First-principles data

With DFT-HSE06, we obtain for sulfur at the bromine position in Zn2RbBO3Br2 (R32, #155) (1 out of 8) (remark: doubtful: it includes the strain energy of another functional's geometry) a substitution energy of 2.75 eV.
Calculations on lithium at the zinc position (8-fold site) in AlZn3Ag4Ca2 (C222, #21) (1 out of 9) with DFT-HSE06 yield a substitution energy of -0.06 eV.
With DFT-HSE06, we obtain for Al substituting for C (site 1 of 3) in GeSi12C3 (Cm) (1 in 6) (remark: doubtful: it includes the strain energy of another functional's geometry) a substitution energy of 0.54 eV.
With SevenNet-l3i5 (machine-learned potential), we obtain for cobalt at the iridium position in L12 Ir3V (1 out of 24) a substitution energy of 0.33 eV.